DFT results

crystal & space group & case & functional & remark & result \\
\hline
SnTaS2 & P63/mmc & r2SCAN structure & r2SCAN + SOC + Boltzmann transport with a constant mean free path & not checked against measurements & transverse orbital magnetoresistance Δρ/ρ (averaged over three axes, with field times mean free path at 100 T nm) 1.1 %; transverse orbital magnetoresistance Δρ/ρ (averaged over three axes, with field times mean free path at 1000 T nm) 24 %; longitudinal orbital magnetoresistance Δρ/ρ (averaged over three axes, with field times mean free path at 100 T nm) 0.089 %; longitudinal orbital magnetoresistance Δρ/ρ (averaged over three axes, with field times mean free path at 1000 T nm) 1.0 % \\
gaseous HfH2F⁻ & - & singlet, anion of: fluorodihydridohafnium & ωB97X-D3(BJ) & - & zero-point energy 0.267 eV \\
ZnEt2 adsorbed on fluorinated bixbyite In2O3(111), with 10.1 F per nm² & - & coverage 0.56 per nm², intact & r2SCAN+rVV10 & not checked against measurements; the gap nearly closes, so it's sensitive to the cell and method; one of several forms of this termination; at best metastable, as a reacted form is lower in r2SCAN+rVV10 & adsorption energy (negative if bound) -1.49 eV \\
gas-phase reaction Ir(MeCp)(CO)2 → Ir(CO)2 + MeCp & - & - & CCSD(T)//PBE0-D3(BJ) & not checked against measurements; spin-orbit coupling is treated only roughly & bond dissociation enthalpy at 298 K 397.5 kJ/mol \\
layered hexagonal (held flat) ZnO with Sc on 4.17% of the cation sites and compensating vacancies on 2.08% of the cation sites & - & stress-free, one quasi-random Zn45Sc2O48 cell & r2SCAN+rVV10 & - & lattice constant a 3.422 Å; lattice constant c 4.442 Å \\
silver & Fm$\bar{3}$m, cubic & B$_{\mathrm{i}}$ & RPBE & not checked against measurements & formation energy relative to that of B's most stable site 0.00 eV \\
amorphous oxide with a metal composition of In:Ga:Zn = 2:1:1 & - & O atom (bonded to 3 In and 1 Zn; 3.62 Å from the defect) at interstitial H (charge -1; as H on metal; nearest metals Ga at 1.6 Å, Zn at 2.4 Å, In at 2.7 Å, In at 3.3 Å and In at 3.3 Å) & LAK on r2SCAN geometries & such values missed their lab check; a learned potential made the glass; usually not the lowest form at this charge & quadrupole coupling C_Q of ¹⁷O -2.77 MHz \\
first-layer C_Si antisite with one dangling bond and three C nearest neighbors close to the SiO$_{2}$ interface on the polar surfaces of 4H-SiC (model 4) & - & 0.9 Å into the 4H-SiC from interface 1, the Si face, (0001), of 4H-SiC against SiO2, total charge 0, reaction: C-H + H′2 → C-H′ + HH′ & RPBE & one path at one site in one model; the same calculation in HSE06 missed its lab check & forward barrier 4.05 eV; reverse barrier 4.05 eV; reaction energy (final less initial state) 0.00 eV \\
Ta(HF)(NH) adsorbed on (10$\bar{1}$1)-oriented ε-TaN terminated by nitrogen atoms & - & - & rev-vdW-DF2 & some starts fell apart, so it may be short-lived & net Bader charge on the adsorbate -0.20 e; work function change on adsorption (one adsorbate per 1.12 nm²) -0.34 eV; highest harmonic wavenumber of the adsorbate 3323 cm-1 \\
unsupported (110) nanosheet comprising 6 cationic layers of t-Hf$_{0.5}$Zr$_{0.5}$O$_{2}$ (P42/nmc) & - & indexed on a 3.6 × 3.6 × 5.2 Å cell, Hf and Zr in alternate planes, at -3% biaxial strain, bare & r2SCAN+rVV10 & not checked against measurements; it may have no barrier to the lower form; only metastable; the k-mesh can miss a band edge & ionisation energy (mean of both faces) 7.85 eV; electron affinity (mean of both faces) 3.74 eV; calculated band gap (counting any surface states) 4.1 eV \\
structural model 2 of SiO$_{2}$ on (001)-oriented Si & - & Si atom (bonded to 1 H at 1.48 Å, 2 O at 1.61 to 1.64 Å and 1 Si at 2.36 Å; bonded to the added H; 0.6 Å into the Si from the interface) at a regular Si-Si bond with added 2 H (charge 0; 1.3 Å into the Si from the interface) in a stack & PBEsol ΔSCF on HSE06 geometries & atoms' shifts narrowly missed their lab check; one small model of the interface; atoms move off their sites; the named bond stays whole, and another breaks; the frozen core made Si's shifts 12% too large in test molecules & core-level Si 2p binding-energy shift (relative to the same atom without the defect) 0.08 eV; initial-state part of the Si 2p shift (relative to the same atom without the defect) -0.34 eV; final-state (screening) part of the Si 2p shift (relative to the same atom without the defect) 0.42 eV \\
PZT 50/50 & R3m, rhombohedral & Si$_{\mathrm{Zr}}$, with the pure elements as reservoirs & rev-vdW-DF2 with HSE06 band edges & not checked against measurements & formation energy with Fermi level in mid gap 2.60 eV; most stable charge with Fermi level in mid gap 0.00 e \\
ferroelectric orthorhombic zirconia & - & Au$_{\mathrm{i}}$ & r2SCAN meta-GGA & the guest may have taken a host atom's site & distance from the Au atom to its nearest neighbour, O (charge -1) 2.39 Å \\
gas-phase reaction Al(CH2CHCH2)I2 → Al(CH2CHCH)I + HI & - & - & optB88-vdW//PBE0-D3(BJ) & not checked against measurements & reaction enthalpy at 298 K 220.0 kJ/mol \\
aluminum & Fm$\bar{3}$m, cubic & under a constant hydrostatic pressure of 8 GPa, in tension along [111], other stresses relaxed, stress and strain counted from the hydrostatic state & r2SCAN meta-GGA & past the first instability in r2SCAN & true tensile stress (at 35% tensile strain) 19.5 GPa \\
bare Ge(100), with buckled dimers (p(2×2)) & - & surface Ge atom (bonded to 3 Ge, and to F of the adsorbate; 0.6 Å below the adsorbate-free surface's top heavy atom) beside reacted XeF2 (split into Xe (with no bond to the surface) and 2 × F (on Ge)), coverage 0.78 per nm² & r2SCAN on r2SCAN+rVV10 geometries & other products may be lower & Bader charge of Ge (ground state) 0.66 e; Bader charge of Ge (with the core hole, counting its charge) 0.43 e \\
the gas-phase dissociative electron attachment e⁻ + Bi(NH2) → Bi⁻ + NH2 & - & - & CCSD(T)//ωB97X-D3(BJ) & not checked against measurements & thermochemical threshold energy at 0 K 0.89 eV \\
isolated neutral F–Co atom pair & - & lowest electronic state found, classical scattering by the repulsive part of the potential, F striking Co at rest, by laboratory energy & scalar-relativistic r2SCAN & not checked against measurements & nuclear stopping cross section (at 132 eV) 108 eV Å²; nuclear stopping cross section (at 397 eV) 184 eV Å²; nuclear stopping cross section (at 1322 eV) 304 eV Å²; nuclear stopping cross section (at 3967 eV) 415 eV Å² \\
second transition state in the aqueous cleavage of the Si-O bond of Si(OSiH3)2(CH3)-OSiH3 (a cluster model of a low-k organosilicate) by water (helped by NH4⁺) & - & 3 further explicit waters, etchant at 1 mol/L, associative path; at this point: Si-O breaks and H transfer & B3LYP-D4/C-PCM & - & Si-O distance (bond to the leaving group) 1.898 Å; magnitude of the imaginary frequency 176 cm-1 \\
gas-phase reaction SiBrCl3 → SiCl3 + Br & - & - & ωB97M-V//PBE0-D3(BJ) & - & reaction enthalpy at 298 K 379.0 kJ/mol \\
O-site N in amorphous In-Zn mixed oxide ([In]:[Zn] = 1:1) & - & at an O site originally bonded to In at 2.08 Å, In at 2.09 Å, In at 2.26 Å, In at 2.33 Å & HISS & a learned potential made the glass; not checked against measurements, and a related check on crystals missed; a single hole may be bound too weakly; one site in one model & transition level below conduction band (+1/0) 1.21 eV; transition level above valence band (+1/0) 1.64 eV \\
LaNi$_{2}$Sn$_{2}$ & I4/mmm, tetragonal & r2SCAN structure & PBEsol + Boltzmann transport with a constant mean free path & not checked against measurements & transverse orbital magnetoresistance Δρ/ρ (averaged over three axes, with field times mean free path at 100 T nm) 1.0 %; transverse orbital magnetoresistance Δρ/ρ (averaged over three axes, with field times mean free path at 1000 T nm) 22 %; longitudinal orbital magnetoresistance Δρ/ρ (averaged over three axes, with field times mean free path at 100 T nm) 0.42 %; longitudinal orbital magnetoresistance Δρ/ρ (averaged over three axes, with field times mean free path at 1000 T nm) 9.4 % \\
surface of amorphous Al$_{2}$O$_{3}$, initially clean, with HF adsorbed at an areal density of 9.9 nm⁻² & - & 1.11 nm² cell & r2SCAN+rVV10 & a rebuilt layer, which a real surface needn't reach; one patch of a glass that a learned potential made; the slab may be too thin & mean Bader charge before the modification (surface O bonded to 1 H of the added atoms) -1.71 e; mean Bader charge after the modification (surface O bonded to 1 H of the added atoms) -1.51 e; mean length of the intact back bonds to Al before the modification (surface O bonded to 1 H of the added atoms) 1.746 Å; mean length of the intact back bonds to Al after the modification (surface O bonded to 1 H of the added atoms) 1.844 Å \\
Al2O3 on Ga-terminated GaAs(001) & - & mean line of the regular O atoms inside the amorphous Al2O3 in a stack & HSE06 ΔSCF & one small model of the interface & core-level O 1s binding energy (from the valence band maximum of GaAs, calibrated to one measured line) 531.19 eV \\
NaAuSn & Pnma & r2SCAN structure, axes b < a < c & r2SCAN + SOC + Boltzmann transport with a constant mean free path & the same calculation in r2SCAN missed its lab check & apparent carrier density from the size of the mean Hall coefficient at 295 K 2.56 ×10²² cm⁻³; Hall mobility at 295 K per nm of mean free path 0.946 cm²/(V s) \\
clean Mo(110) & - & full inhibitor layer of phenylphosphonic acid (bound by PhPO3H2 → PC6H6O3* + ½ H2), 1.54 nm² cell, 2.0 molecules per nm² & RPBE//r2SCAN+rVV10 & r2SCAN+rVV10 missed its lab check on layers' densities and losses & mean reaction energy per molecule -2.41 eV; reaction energy of putting back the most weakly held molecule -2.45 eV \\
the gas-phase reaction B(OMe)3 → BH(OMe)2 + HCHO & - & - & transition-state theory on ωB97M(2)//PBE0-D3(BJ) & not checked against measurements & log10 of the high-pressure rate constant in s⁻¹ (200 °C) -21.5; log10 of the high-pressure rate constant in s⁻¹ (300 °C) -15.3; log10 of the high-pressure rate constant in s⁻¹ (400 °C) -10.9 \\
monoclinic hafnium oxide & - & Pb$_{\mathrm{Hf}}$, net spin 0 μB at charge 0 and 1 μB at charge -1 & r2SCAN meta-GGA & one charge is never the lowest (negative U); such energies were too low in their lab check & vertical emission energy if radiative (electron capture at charge 0) 0.95 eV; vertical photoionization energy (electron release from charge -1) 3.06 eV \\
isolated neutral Zn–Sr atom pair & - & lowest electronic state found, the interaction energy over the bare nuclei's repulsion & scalar-relativistic r2SCAN & not checked against measurements & screening function (3.25 Å apart) -5.18e-06; screening function (3.5 Å apart) -2.13e-05 \\
V_O in amorphous Ga-Zn-O (Ga:Zn = 1:2 at. ratio) & - & 156-atom sample no. 2 & DD-PBE0 & a learned potential made the glass; not checked against measurements; corrected for the glass's own relaxation & transition level below conduction band (+2/0, between each charge's most stable site) 0.30 eV \\
titanium nitride & Fm$\bar{3}$m, cubic & in tension along [210], other stresses relaxed & r2SCAN meta-GGA & past the first instability in r2SCAN & true tensile stress (at 12.5% tensile strain) 36.3 GPa; true tensile stress (at 15% tensile strain) 37.5 GPa; true tensile stress (at 17.5% tensile strain) 37.3 GPa; true tensile stress (at 20% tensile strain) 35.9 GPa \\
rutile tin dioxide & - & N$_{\mathrm{O}}$, charge +1, spin 1, about Cs symmetry, nucleus: Sn with 5 O at 1.97 to 2.07 Å and 1 N at 2.14 Å, 2.14 Å from the atom with the most spin & PBEsol on HSE06 geometries & this charge is never the stable one & net spin on the atom (in its Voronoi cell) -0.008 electrons \\